| crystal | system | functional | remark | ¹⁷⁷Hf Fermi contact hyperfine interaction [MHz] | ¹⁷⁷Hf anisotropic hyperfine parameter b (A∥ = a + 2b) [MHz] |
|---|---|---|---|---|---|
| m-HfO2 | (F_i–Nb_Hf) defect complex, charge +1, spin 1/2, about C1 symmetry, nucleus: Hf with 7 O at 2.05 to 2.26 Å, 3.01 Å from the atom with the most spin | PBEsol on HSE06 geometries | the isotropic part lacks core polarization | -3.71 | -0.15 |